First-principles data

When WMoB in P4/mbm, tetragonal is calculated with BLYP, the near-Fermi-level density of states (DOS, window half-width ≈ 0.4 eV) is 0.631 states/eV per atom.